Simulation summary

We ran r2SCAN+rVV10 on the band of the O-H stretch of hydrogen-bonded OH bonded to Si (one mode per cell) at the reacting site after the step O-H* + MoCl5 → O-MoCl4* + HCl on α-cristobalite SiO₂(101) surface with 4.9 single silanol groups per nm² (1.6 nm² cell) (remark: not checked against measurements; the product may have lower forms) and found that its infrared intensity (per cell, field normal to the surface) is 72 km/mol.

We ran rev-vdW-DF2 on the band of the scissor of NH2 bonded to Hf and Si (one mode per cell) at the reacting site after the step N-H* + Hf(NEtMe)4 → N-Hf(NEtMe)3* + HNEtMe on Si(100)-2×1 saturated with one NH₂ and one H per dimer (NH₂ groups aligned on one side of the row) (1.2 nm² cell) (remark: not checked against measurements; the product may have lower forms) and found that its infrared intensity (per cell, field normal to the surface) is 1.1 km/mol.